DFT results

## Na2ZnH2Te [Pmmn], neutral Zn vacancy
r2SCAN+rVV10 results
change in net spin moment caused by a single vacancy: 0.00 μ_B

## CGeNb2 MAX phase, neutral Ge-site vacancy
r²SCAN results
change in net spin moment caused by a single vacancy: 0.00 μ_B

## tetragonal Mn4N5Ti [I4/m], neutral N-site vacancy
r²SCAN results
change in net spin moment caused by a single vacancy: 0.16 μ_B

## Rb6Cu3MnTa2Se4S8 [Fddd], neutral Cu vacancy
r²SCAN results
change in net spin moment caused by a single vacancy: -1 μ_B

## cubic AlPtTa [F-43m], neutral Pt-site vacancy
r²SCAN results
change in net spin moment caused by a single vacancy: 0.00 μ_B

## trigonal Mg11O21V10 [P-3m1], neutral Mg-site vacancy
r²SCAN results
change in net spin moment caused by a single vacancy: 0.00 μ_B

## tetragonal La2Ni3PdSb4 [P-4m2], neutral Ni-site vacancy
r²SCAN results
change in net spin moment caused by a single vacancy: 0.00 μ_B

## MoSi2-type Al2Fe, neutral Fe-site vacancy
r²SCAN results
change in net spin moment caused by a single vacancy: 1.05 μ_B

## orthorhombic Se3ThZn [Cmcm], neutral Se-site vacancy
r²SCAN results
change in net spin moment caused by a single vacancy: 0.00 μ_B

## LaY3N4 [Pmn21], neutral N vacancy
r²SCAN results
change in net spin moment caused by a single vacancy: 0.00 μ_B

## orthorhombic S3Se2SnSr4 [Imm2], neutral Se-site vacancy
r²SCAN results
change in net spin moment caused by a single vacancy: 0.00 μ_B

## orthorhombic H2O2Zn2 [Cmc21], neutral Zn-site vacancy
r²SCAN results
change in net spin moment caused by a single vacancy: 0.00 μ_B